DFT results

crystal, case, method, remark, result
"Ru(0001), with a quarter layer of O in hcp hollows (2×2)", "reaction HfCp(NMe2)3 → Hf(C5H5)(NMe2)2* + NMe2* (HfCp(NMe2)3 = (cyclopentadienyl)tris(dimethylamido)hafnium), 1.01 nm² cell, gas at 10 Pa", transition-state theory on r2SCAN+rVV10, this method missed its lab check on sticking probabilities; crowded by its periodic images; the adsorbed molecule has a nearly broken bond, log10 of the frequency factor for reaction of the adsorbed molecule in s⁻¹ at 250 °C 13.0; log10(k/s⁻¹) from the adsorbed state at 250 °C 11.0
a-HfO₂ (6.7 OH/nm²), "reaction HfCl4 → HfCl3* + Cl* at a full inhibitor layer of CF3C2H4SH (bound by CF3C2H4SH + OH* → C3H4SF3* + H2O; 3.3 per nm²), surface cell area 1.19 nm², p = 10 Pa", transition-state theory on r2SCAN+rVV10, "not checked against measurements; from a constrained structure, not a true saddle; one patch of a glass that a learned potential made; the top may be a constrained point on the way into the layer; with estimated vibrations", log10 of the frequency factor for reaction of the adsorbed molecule in s⁻¹ at 250 °C 12.7; log10(k/s⁻¹) from the adsorbed state at 250 °C 5.8
bare TiN(100), "reaction RuO4 → RuO3* + O* at a full inhibitor layer of 1-hexyne (bound by BuCCH → C6H9* + ½ H2; 5.6 per nm²), less one molecule per cell,, 1.78 nm² cell, gas at 10 Pa", transition-state theory on r2SCAN+rVV10, "not checked against measurements; a surface atom is drawn up, over an unknown barrier; from a constrained structure, not a true saddle; its electronic state is in doubt; the adsorbed precursor is ionized, so this holds only at about one per cell; the inhibitors move aside, over an unknown barrier; the top may be a constrained point on the way into the layer; the top of the way in, as none of the reaction's own was located; with estimated vibrations", log10 of the frequency factor for reaction of the adsorbed molecule in s⁻¹ at 250 °C 12.1; log10(k/s⁻¹) from the adsorbed state at 250 °C 9.5
bare (110) face of molybdenum, "reaction MoO2Cl2 → MoO2Cl2* (between the inhibitors) at a full inhibitor layer of butanethiol (bound by BuSH → C4H9S* + ½ H2; 5.9 per nm²), less one molecule per cell,, surface cell area 1.54 nm², p = 10 Pa", transition-state theory on r2SCAN+rVV10, "not checked against measurements; from a constrained structure, not a true saddle; the adsorbed precursor is ionized, so this holds only at about one per cell; the top may be a constrained point on the way into the layer; with estimated vibrations", log10 of the frequency factor for reaction of the adsorbed molecule in s⁻¹ at 400 °C 12.2; log10(k/s⁻¹) from the adsorbed state at 400 °C 8.4